First-principles data

With HSE06 hybrid DFT, we obtain for scheelite-type calcium molybdenum oxide a lattice thermal conductivity in its best direction at 300 K by the Boltzmann equation in HSE06 of 3.01 W/(m K).
Calculations on cubic perovskite KUO3 (temperature: 300) with HSE06 hybrid DFT (remark: without scattering by spins) yield a lattice thermal conductivity in its best direction at 300 K by the Boltzmann equation in HSE06 of 6.55 W/(m K), a mean lattice thermal conductivity with one isotope of each element at 300 K by the Boltzmann equation in HSE06 of 6.56 W/(m K), a lattice thermal conductivity along a at 300 K by the Boltzmann equation in HSE06 of 6.55 W/(m K), a lattice thermal conductivity along b at 300 K by the Boltzmann equation in HSE06 of 6.55 W/(m K) and a lattice thermal conductivity along c at 300 K by the Boltzmann equation in HSE06 of 6.55 W/(m K).
With HSE06 hybrid DFT, we obtain for Zn2NiSeO6 [No. 146] (temperature: 300, grain: 20) (remark: without scattering by spins) a lattice thermal conductivity in its best direction at 300 K by the Boltzmann equation in HSE06 of 5.66 W/(m K), a mean lattice thermal conductivity with one isotope of each element at 300 K by the Boltzmann equation in HSE06 of 5.32 W/(m K), a lattice thermal conductivity along a at 300 K by the Boltzmann equation in HSE06 of 5.66 W/(m K), a lattice thermal conductivity along b at 300 K by the Boltzmann equation in HSE06 of 5.66 W/(m K) and a lattice thermal conductivity along c at 300 K by the Boltzmann equation in HSE06 of 4.44 W/(m K).
Calculations on MgSb2O6 [P42/mnm] with HSE06 hybrid DFT yield a lattice thermal conductivity in its best direction at 300 K by the Boltzmann equation in HSE06 of 32.08 W/(m K).
With HSE06 hybrid DFT, we obtain for Lu2TiO5 [No. 40] a lattice thermal conductivity in its best direction at 300 K by the Boltzmann equation in HSE06 of 7.23 W/(m K).
With HSE06 hybrid DFT, we obtain for LaBi2O4Cl [P4/mmm] (temperature: 300) a lattice thermal conductivity in its best direction at 300 K by the Boltzmann equation in HSE06 of 5.10 W/(m K), a mean lattice thermal conductivity with one isotope of each element at 300 K by the Boltzmann equation in HSE06 of 3.65 W/(m K), a share of the heat-carrying phonons' scattering that is by four-phonon collisions at 300 K by the Boltzmann equation in HSE06 of 19.1 %, a free path beyond which half of the heat is carried at 300 K by the Boltzmann equation in HSE06 of 9.8 nm, a lattice thermal conductivity along a at 300 K by the Boltzmann equation in HSE06 of 5.10 W/(m K) and a lattice thermal conductivity along b at 300 K by the Boltzmann equation in HSE06 of 5.10 W/(m K).
Calculations on Ga2GeTe [No. 122] (temperature: 300) with HSE06 hybrid DFT yield a lattice thermal conductivity in its best direction at 300 K by the Boltzmann equation in HSE06 of 9.75 W/(m K), a mean lattice thermal conductivity with one isotope of each element at 300 K by the Boltzmann equation in HSE06 of 9.69 W/(m K), a share of the heat-carrying phonons' scattering that is by four-phonon collisions at 300 K by the Boltzmann equation in HSE06 of 10.0 %, a free path beyond which half of the heat is carried at 300 K by the Boltzmann equation in HSE06 of 93.2 nm, a lattice thermal conductivity along a at 300 K by the Boltzmann equation in HSE06 of 9.75 W/(m K) and a lattice thermal conductivity along b at 300 K by the Boltzmann equation in HSE06 of 9.75 W/(m K).
With HSE06 hybrid DFT, we obtain for La2OSeF2 [R-3m] a lattice thermal conductivity in its best direction at 300 K by the Boltzmann equation in HSE06 of 3.26 W/(m K).